compound; space group; case; theory; remark; result
Cu (copper); -; -; TPSS; -; electronic density of states near the Fermi level (within about 0.4 eV) 0.317 states/eV per atom
cubic perovskite TlCaF3; -; fixed CsCaF3 cell; GW (G0W0 from PBE); -; computed minimum direct energy gap 7.032 eV
cubic SrNbO3; -; uniaxial strain ε = +1.6% along [111]; PBEsol; -; "energy relative to the unstrained structure 1.509 meV atom⁻¹; applied uniaxial stress (σ > 0 for tension) 2.493 GPa"
TiSiO4 (titanium orthosilicate); P2_1; -; r2SCAN; doubtful; average electron effective mass 2.94 m_0
ordered Mg0.5Zn0.5SnO3; R3; -; PBEsol; -; computed minimum direct energy gap 1.840 eV
ordered Ta0.5Nb0.5C; Pm; fixed TaNbN2 cell; r2SCAN; -; "⟨d_NN⟩ 2.121 Å; average C-site bond length (5 nearest neighbors) 2.161 Å"
NaTaSeS; P-6m2; -; PBE; doubtful; reciprocal of the direction-averaged inverse hole effective mass 0.490 m_0
SSnO4; Cmmm; -; PBEsol; -; electronic density of states near the Fermi level (within about 0.2 eV) 0.136 states/eV per atom